DFT results

4H-CSi, complex formed by substitutional B on the Si site and substitutional Ga on the Si site, 4H structure, defect charge -1, electron spin 1/2, pair of hexagonal Si lattice sites, roughly C1 symmetry by r2SCAN on HSE06 geometries -> total net spin on boron atoms 0.00 electrons, total net spin on carbon atoms 0.91 electrons, total net spin on gallium atoms 0.06 electrons, total net spin on silicon atoms 0.04 electrons